Relaxed structures from a DFT study of these cases:
- the reaction Sr(CH3COO)* + F* + CH3COOH(g) → Sr(CH3COO)2* + HF(g) at a top Sr atom (originally bonded to 7 F) on SrF2(111)
- the reaction Sr(CH3COO)2* → Sr vacancy + Sr(CH3COO)2(g) at a top Sr atom (originally bonded to 7 F) on SrF2(111)
- the reaction Sr* + 2 F* → Sr vacancy + SrF2(g) at a top Sr atom (originally bonded to 7 F) on SrF2(111)
- the reaction Sr* + 2 F* + 2 CH3COOH(g) → Sr vacancy + Sr(CH3COO)2(g) + 2 HF(g) at a top Sr atom (originally bonded to 7 F) on SrF2(111)
- the etch reaction SrF2(s) + 2 CH3COOH(g) → Sr(CH3COO)2(g) + 2 HF(g) of bulk SrF2 (Fm-3m)
- a top Sr atom (originally bonded to 7 F) carrying 1 CH3COO (the surface has 1 F fewer) on SrF2(111)
- a top Sr atom (originally bonded to 7 F) carrying 2 CH3COO (the surface has 2 F fewer) on SrF2(111)

They can include metastable forms and reference structures, such as a clean host or a free molecule. Learned potentials proposed many of the starting structures, and made any amorphous part.

A slab (4 C, 52 F, 6 H, 4 O and 27 Sr atoms), relaxed in r2SCAN+rVV10 with the first 18 atoms held:
93
Lattice="12.2258 0 0 6.1129 10.5879 0 0 0 27.5" pbc="T T F"
F 2.039 3.528 6.001
F 6.114 3.528 6.001
F 10.19 3.528 6
F 4.077 7.057 6.001
F 8.152 7.057 6.001
F 12.227 7.057 6.001
F 6.114 10.587 6.001
F 10.19 10.587 6
F 14.265 10.586 6.001
Sr 4.076 2.352 6.808
Sr 8.152 2.352 6.808
Sr 12.227 2.352 6.808
Sr 6.114 5.881 6.809
Sr 10.189 5.881 6.808
Sr 14.265 5.881 6.808
Sr 8.152 9.41 6.808
Sr 12.227 9.41 6.808
Sr 16.302 9.41 6.809
F 6.112 1.175 7.65
F 10.19 1.176 7.647
F 6.116 8.231 7.642
F 10.189 8.233 7.65
F 14.265 8.235 7.642
F 2.039 1.178 7.661
F 4.076 4.704 7.654
F 8.155 4.706 7.656
F 12.225 4.703 7.668
F 4.073 2.355 9.292
F 8.148 2.353 9.279
F 12.227 2.354 9.289
F 6.117 5.874 9.282
F 10.192 5.882 9.291
F 14.262 5.878 9.285
F 8.154 9.414 9.282
F 12.224 9.411 9.285
F 16.307 9.409 9.273
Sr 2.033 1.192 10.149
Sr 6.11 1.178 10.128
Sr 10.191 1.176 10.117
Sr 4.072 4.702 10.135
Sr 8.159 4.703 10.135
Sr 6.119 8.226 10.105
Sr 10.187 8.234 10.124
Sr 14.272 8.236 10.106
Sr 12.221 4.695 10.161
F 8.158 0.006 10.954
F 6.129 3.536 10.984
F 10.181 3.514 10.973
F 14.254 3.548 11
F 4.082 7.059 10.955
F 8.152 7.057 10.97
F 12.239 7.052 10.966
F 6.116 10.572 10.954
F 10.168 10.585 10.983
F 1.987 1.208 12.646
F 6.102 1.157 12.58
F 10.22 1.156 12.595
F 4.095 4.715 12.611
F 8.202 4.735 12.64
F 6.126 8.214 12.58
F 10.193 8.205 12.599
F 14.29 8.263 12.564
F 12.157 4.685 12.705
Sr 4.094 7.061 13.434
Sr 8.136 7.078 13.448
Sr 12.29 7.115 13.416
Sr 6.104 10.516 13.421
Sr 14.264 10.577 13.432
Sr 4.067 0.008 13.451
Sr 10.121 3.443 13.495
Sr 6.118 3.528 13.457
Sr 2.082 3.585 13.538
F 4.114 2.34 14.224
F 8.093 2.29 14.192
F 6.125 5.893 14.242
F 14.291 5.973 14.196
F 12.231 9.424 14.246
F 16.302 9.39 14.248
F 8.146 9.404 14.25
O 12.097 2.148 14.618
O 10.253 6.123 14.628
C 10.488 5.467 15.717
C 12.526 2.522 15.783
O 13.388 3.405 15.916
O 10.097 4.302 15.892
H 12.383 5.83 16.573
H 11.281 7.224 16.702
H 11.921 0.754 16.842
C 11.348 6.138 16.758
C 11.927 1.837 16.981
H 10.89 2.165 17.07
H 11.087 5.787 17.754
H 12.469 2.096 17.887

A slab (4 C, 52 F, 6 H, 4 O and 27 Sr atoms), relaxed in r2SCAN+rVV10 with the first 18 atoms held:
93
Lattice="12.2258 0 0 6.1129 10.5879 0 0 0 27.5" pbc="T T F"
F 2.039 3.528 6.001
F 6.114 3.528 6.001
F 10.19 3.528 6
F 4.077 7.057 6.001
F 8.152 7.057 6.001
F 12.227 7.057 6.001
F 6.114 10.587 6.001
F 10.19 10.587 6
F 14.265 10.586 6.001
Sr 4.076 2.352 6.808
Sr 8.152 2.352 6.808
Sr 12.227 2.352 6.808
Sr 6.114 5.881 6.809
Sr 10.189 5.881 6.808
Sr 14.265 5.881 6.808
Sr 8.152 9.41 6.808
Sr 12.227 9.41 6.808
Sr 16.302 9.41 6.809
F 10.189 1.176 7.642
F 6.116 8.234 7.647
F 14.263 8.237 7.644
F 2.039 1.178 7.661
F 6.115 1.173 7.653
F 4.076 4.702 7.65
F 8.154 4.707 7.655
F 12.227 4.702 7.655
F 10.188 8.231 7.663
F 4.081 2.345 9.292
F 12.226 2.35 9.285
F 8.147 2.356 9.281
F 6.114 5.879 9.278
F 10.194 5.881 9.292
F 14.265 5.883 9.278
F 8.157 9.416 9.288
F 12.217 9.409 9.294
F 16.304 9.411 9.273
Sr 2.037 1.187 10.149
Sr 6.112 1.174 10.132
Sr 10.188 1.173 10.106
Sr 4.076 4.702 10.128
Sr 8.15 4.721 10.131
Sr 12.237 4.695 10.134
Sr 6.12 8.231 10.117
Sr 14.268 8.238 10.11
Sr 10.178 8.223 10.153
F 8.16 0.007 10.961
F 2.043 3.54 10.972
F 6.133 3.534 10.981
F 10.179 3.525 10.953
F 12.238 7.044 10.971
F 4.076 7.06 10.952
F 8.139 7.064 10.978
F 6.111 10.583 10.958
F 10.171 10.573 11.009
F 1.975 1.232 12.647
F 6.125 1.162 12.597
F 10.21 1.184 12.581
F 12.208 4.648 12.635
F 4.089 4.706 12.591
F 8.196 4.747 12.64
F 6.095 8.242 12.594
F 14.277 8.265 12.571
F 10.19 8.151 12.666
Sr 8.15 0.001 13.441
Sr 10.144 3.495 13.402
Sr 12.301 7.062 13.422
Sr 16.305 7.069 13.429
Sr 6.091 10.547 13.427
Sr 6.121 3.534 13.452
Sr 2.112 3.573 13.524
Sr 8.075 7.092 13.531
Sr 10.183 10.581 13.467
F 4.133 2.33 14.214
F 8.153 2.345 14.244
F 6.055 5.869 14.203
F 14.3 5.946 14.195
F 12.237 9.398 14.249
F 16.287 9.414 14.249
F 8.127 9.463 14.205
O 11.992 2.214 14.649
O 10.439 5.741 14.636
C 12.414 2.651 15.795
C 9.993 6.158 15.779
O 13.455 3.307 15.921
O 8.855 6.624 15.924
H 10.537 2.685 16.834
H 11.743 5.379 16.799
C 10.95 6.111 16.948
C 11.556 2.326 16.994
H 11.411 7.098 17.045
H 11.488 1.242 17.11
H 11.966 2.765 17.899
H 10.408 5.922 17.872

A slab (4 C, 52 F, 6 H, 4 O and 27 Sr atoms), relaxed in r2SCAN+rVV10 with the first 18 atoms held:
93
Lattice="12.2258 0 0 6.1129 10.5879 0 0 0 27.5" pbc="T T F"
F 2.039 3.528 6.001
F 6.114 3.528 6.001
F 10.19 3.528 6
F 4.077 7.057 6.001
F 8.152 7.057 6.001
F 12.227 7.057 6.001
F 6.114 10.587 6.001
F 10.19 10.587 6
F 14.265 10.586 6.001
Sr 4.076 2.352 6.808
Sr 8.152 2.352 6.808
Sr 12.227 2.352 6.808
Sr 6.114 5.881 6.809
Sr 10.189 5.881 6.808
Sr 14.265 5.881 6.808
Sr 8.152 9.41 6.808
Sr 12.227 9.41 6.808
Sr 16.302 9.41 6.809
F 4.078 4.703 7.646
F 6.113 8.233 7.646
F 10.191 8.234 7.646
F 14.264 8.233 7.644
F 2.038 1.176 7.661
F 6.112 1.176 7.652
F 10.192 1.176 7.66
F 8.154 4.703 7.656
F 12.225 4.704 7.657
F 8.152 2.348 9.287
F 4.075 2.351 9.293
F 12.228 2.354 9.29
F 6.118 5.877 9.28
F 10.189 5.881 9.284
F 14.264 5.877 9.281
F 8.153 9.412 9.279
F 12.227 9.415 9.286
F 16.3 9.412 9.278
Sr 2.024 1.173 10.147
Sr 6.113 1.177 10.131
Sr 10.201 1.175 10.149
Sr 4.083 4.706 10.115
Sr 8.162 4.699 10.134
Sr 12.214 4.701 10.138
Sr 6.11 8.24 10.116
Sr 10.189 8.235 10.118
Sr 14.269 8.235 10.112
F 8.164 0.004 10.977
F 6.131 3.537 10.983
F 10.184 3.519 10.982
F 14.259 3.545 10.974
F 4.076 7.055 10.956
F 8.146 7.06 10.953
F 12.234 7.052 10.955
F 6.115 10.573 10.974
F 10.17 10.583 10.982
F 1.989 1.208 12.644
F 6.09 1.164 12.59
F 4.092 4.71 12.588
F 8.209 4.739 12.641
F 12.172 4.708 12.647
F 6.106 8.213 12.592
F 10.204 8.19 12.583
F 14.259 8.224 12.573
F 10.25 1.181 12.656
Sr 2.079 3.576 13.426
Sr 4.078 7.05 13.436
Sr 8.117 7.088 13.412
Sr 12.266 7.097 13.42
Sr 14.267 10.575 13.445
Sr 4.067 0.001 13.45
Sr 6.125 3.526 13.453
Sr 10.151 3.48 13.52
Sr 6.108 10.507 13.533
F 8.102 2.303 14.177
F 4.077 2.368 14.244
F 6.118 5.882 14.24
F 8.196 9.371 14.207
F 12.225 9.413 14.246
F 16.251 9.351 14.198
F 14.269 5.899 14.251
O 12.315 2.531 14.62
O 10.208 6.12 14.634
C 12.387 1.965 15.787
C 10.092 5.559 15.796
O 12.229 0.747 15.944
O 9.916 4.34 15.934
H 13.338 3.673 16.708
H 9.384 7.221 16.942
C 12.658 2.86 16.969
C 10.174 6.469 16.997
H 11.12 7.014 16.985
H 11.707 3.317 17.256
H 13.047 2.286 17.806
H 10.081 5.907 17.922

A slab (4 C, 52 F, 6 H, 4 O and 27 Sr atoms), relaxed in r2SCAN+rVV10 with the first 18 atoms held:
93
Lattice="12.2258 0 0 6.1129 10.5879 0 0 0 27.5" pbc="T T F"
F 2.039 3.528 6.001
F 6.114 3.528 6.001
F 10.19 3.528 6
F 4.077 7.057 6.001
F 8.152 7.057 6.001
F 12.227 7.057 6.001
F 6.114 10.587 6.001
F 10.19 10.587 6
F 14.265 10.586 6.001
Sr 4.076 2.352 6.808
Sr 8.152 2.352 6.808
Sr 12.227 2.352 6.808
Sr 6.114 5.881 6.809
Sr 10.189 5.881 6.808
Sr 14.265 5.881 6.808
Sr 8.152 9.41 6.808
Sr 12.227 9.41 6.808
Sr 16.302 9.41 6.809
F 10.188 1.176 7.641
F 6.116 8.233 7.645
F 14.262 8.236 7.645
F 2.039 1.178 7.66
F 6.114 1.173 7.653
F 4.077 4.702 7.651
F 8.155 4.707 7.656
F 12.227 4.703 7.655
F 10.189 8.232 7.662
F 4.081 2.347 9.291
F 8.148 2.356 9.282
F 12.227 2.351 9.284
F 6.115 5.877 9.278
F 10.196 5.881 9.291
F 14.264 5.884 9.278
F 8.157 9.416 9.287
F 12.217 9.409 9.294
F 16.302 9.408 9.273
Sr 2.037 1.189 10.149
Sr 6.112 1.175 10.133
Sr 10.186 1.171 10.102
Sr 4.077 4.703 10.129
Sr 8.154 4.72 10.136
Sr 12.237 4.697 10.134
Sr 6.12 8.227 10.114
Sr 14.265 8.236 10.114
Sr 10.18 8.225 10.151
F 6.11 10.579 10.949
F 8.158 0.005 10.96
F 6.135 3.535 10.982
F 10.183 3.521 10.953
F 14.27 3.544 10.973
F 12.234 7.044 10.979
F 4.075 7.06 10.954
F 8.143 7.064 10.977
F 10.172 10.578 11.007
F 1.969 1.238 12.644
F 6.127 1.167 12.597
F 10.208 1.176 12.576
F 4.093 4.709 12.594
F 8.207 4.744 12.646
F 12.206 4.654 12.636
F 6.096 8.232 12.589
F 14.269 8.258 12.576
F 10.19 8.162 12.658
Sr 10.16 3.479 13.405
Sr 4.079 7.065 13.433
Sr 12.282 7.063 13.436
Sr 6.086 10.535 13.411
Sr 14.26 10.585 13.441
Sr 6.126 3.535 13.452
Sr 2.108 3.581 13.523
Sr 8.089 7.102 13.532
Sr 10.182 10.585 13.466
F 4.132 2.336 14.213
F 6.07 5.87 14.215
F 14.293 5.951 14.199
F 12.235 9.404 14.241
F 16.286 9.409 14.246
F 8.121 9.478 14.195
F 8.159 2.343 14.252
O 12.006 2.186 14.649
O 10.394 5.717 14.634
C 12.519 2.497 15.797
C 9.907 6.028 15.796
O 13.469 3.282 15.917
O 8.919 6.761 15.931
H 11.658 5.319 16.85
H 10.837 1.785 16.938
H 12.276 0.786 17.04
C 11.924 1.821 17.009
C 10.583 5.419 17.001
H 10.181 4.411 17.142
H 12.237 2.318 17.924
H 10.362 5.994 17.898

A molecule (4 C, 6 H, 4 O and 1 Sr atoms), relaxed in r2SCAN+rVV10:
15
pbc="F F F"
Sr -0.001 0.006 0.006
O -1.249 1.998 -0.591
C -1.594 1.489 -1.704
C -2.479 2.293 -2.617
O -1.237 0.323 -2.06
H -3.506 2.215 -2.254
H -2.202 3.345 -2.582
H -2.441 1.911 -3.634
O 2.157 -0.712 0.851
C 1.605 -1.471 1.709
C 2.484 -2.291 2.615
O 0.343 -1.579 1.813
H 2.782 -3.193 2.074
H 3.391 -1.744 2.862
H 1.947 -2.591 3.511
